Computed values

| Crystal | Space group | Theory | Remark | Alloy formation enthalpy from the R3m parent compounds Cd3ZnS4 and Cd3MgS4 [meV per atom] |
|---|---|---|---|---|
| ordered Cd0.75Mg0.125Zn0.125S | No. 6 | r2SCAN meta-GGA | doubtful: it includes the strain energy of another functional's geometry | 0.064 |